| compound | system | theory | remark | result |
|---|---|---|---|---|
| reaction MoCl(OH)(g) → MoCl(g) + OH(g) | - | CCSD(T)//ωB97X-D3(BJ) | not checked against measurements | bond dissociation energy at 0 K 4.09 eV |
| step with initial state cyclo[C(CHC)CHCHCHCH]* and final state CHCHCHCHCCHC* on Ru (10-11) | - | RPBE//rev-vdW-DF2 | - | activation energy from the adsorbed reactant 0.91 eV |
| polar orthorhombic (Pca21) Hf0.5Zr0.5O2 with Nb on 12.5% of the cation sites and N on 6.25% of the anion sites | stress-free, one quasi-random Hf14Zr14Nb4O60N4 cell | LDA | not checked against measurements | tr(ε∞)/3 5.85 |
| gas-phase dissociation In(vinyl)⁻ → In + C2H3⁻ | - | ωB97M-V//ωB97X-D3(BJ) | not checked against measurements | dissociation energy D_0 2.09 eV |